{"compound": "Sr₂Ta₂O₇(010) on top of LaCrO₃(100)", "method": "r2SCAN+rVV10", "work of separation (WoS) [J/m^2]": 1.16, "shortest distance across the interface [Å]": 2.37, "dipole-induced potential shift at the interface [eV]": -1.57}
{"compound": "MgH₂(101) on top of PbI₂(0001) [4H polytype]", "method": "r2SCAN+rVV10", "work of separation (WoS) [J/m^2]": 0.16, "shortest distance across the interface [Å]": 3.01, "dipole-induced potential shift at the interface [eV]": 0.15}
{"compound": "Sc₂O₃(110)–K(110) interface", "method": "r2SCAN+rVV10", "interface distance d_int [Å]": 2.27}
{"compound": "TiPdGe on O-terminated diamond(111)", "method": "r2SCAN with HSE06 band edges", "remark": "this method failed its lab check", "n-type Schottky barrier height [eV]": 3.09, "p-type Schottky barrier height [eV]": 2.21}
{"compound": "Dy in contact with AlGaN₂(101̄0)", "method": "DFT (r2SCAN)", "interfacial energy [J/m^2]": -2.24}
{"compound": "interface of Ge with Al₀.₈₁₂₅Ga₀.₁₈₇₅P₀.₈₇₅Sb₀.₁₂₅ (substrate: Ge(110))", "method": "HSE06 + SOC", "remark": "this method failed a lab check: barrier for electrons", "electron barrier from Ge into Al₀.₈₁₂₅Ga₀.₁₈₇₅P₀.₈₇₅Sb₀.₁₂₅ [eV]": -0.137}
{"compound": "Ca2In on ZnO(10-10)", "method": "DFT (r2SCAN)", "interfacial energy [J/m^2]": -3.71}
{"compound": "Sc₂S₃(001) on tetragonal GeO₂(100)", "method": "r2SCAN+rVV10 with HSE06 band edges", "hole barrier from Sc₂S₃ into GeO₂ [eV]": 2.89, "electron barrier from GeO₂ into Sc₂S₃ [eV]": 1.07}
{"compound": "film of crystalline TaWC₂ on ZrO₂, with 7 O/nm² at the interface", "method": "r2SCAN with HSE06 band edges", "remark": "a learned potential made the glass; doubtful", "p-type Schottky barrier height [eV]": 3.844}
{"compound": "ZrOs₂ in contact with AlGaN₂(101̄0)", "method": "r2SCAN with HSE06 band edges", "remark": "this method failed its lab check", "n-type Schottky barrier height [eV]": 1.85, "p-type Schottky barrier height [eV]": 2.34}
{"compound": "As₂O₅(100) on top of AlSb(100)", "method": "r2SCAN+rVV10", "work of separation (WoS) [J/m^2]": 2.48, "shortest distance across the interface [Å]": 1.78, "dipole-induced potential shift at the interface [eV]": 1.05}
{"compound": "Nb₆C₅ in contact with Ge(001)", "method": "DFT (r2SCAN)", "interfacial energy [J/m^2]": 1.04}
{"compound": "interface of AlSb with In₀.₀₆₂₅Ga₀.₉₃₇₅As₀.₀₆₂₅Sb₀.₉₃₇₅ (substrate: AlSb(001))", "method": "HSE06 + SOC", "electron barrier from AlSb into In₀.₀₆₂₅Ga₀.₉₃₇₅As₀.₀₆₂₅Sb₀.₉₃₇₅ [eV]": -0.719, "hole barrier from AlSb into In₀.₀₆₂₅Ga₀.₉₃₇₅As₀.₀₆₂₅Sb₀.₉₃₇₅ [eV]": -0.488, "computed band gap Eg of AlSb [eV]": 1.543, "computed band gap Eg of In₀.₀₆₂₅Ga₀.₉₃₇₅As₀.₀₆₂₅Sb₀.₉₃₇₅ [eV]": 0.336}
{"compound": "KHgF₃(100) on Sr₃Ti₂O₇(001)", "method": "r2SCAN+rVV10 with HSE06 band edges", "hole barrier from KHgF₃ into Sr₃Ti₂O₇ [eV]": -0.82, "electron barrier from Sr₃Ti₂O₇ into KHgF₃ [eV]": -2.10}
{"compound": "monolayer phosphorene on Ti(10-11)", "method": "r2SCAN+rVV10", "remark": "the sheet didn't stay whole", "unrelaxed work of separation W_sep [J/m^2]": 6.316, "vertical distance between the monolayer and the surface [Å]": 1.64, "work function Φ of the contact [eV]": 4.209, "VL shift on addition of the two-dimensional layer [eV]": 0.388}
{"compound": "Ibam SiS2(100) on Fm-3m HfO2(111)", "method": "r2SCAN+rVV10 with HSE06 band edges", "hole barrier from SiS₂ into HfO₂ [eV]": 0.89, "electron barrier from HfO₂ into SiS₂ [eV]": -0.66}